DFT results

Crystal  Space group  Case  Functional  Mean distance to the nearest neighbour [Å]  Shortest distance from S to its first shell of neighbours [Å]  Longest distance from S to its first shell of neighbours [Å]
LiZr₂S₄  C2/m  (100)-plane biaxial strain: -3.6%, cell clamped out of plane  r²SCAN  2.537  2.529  2.581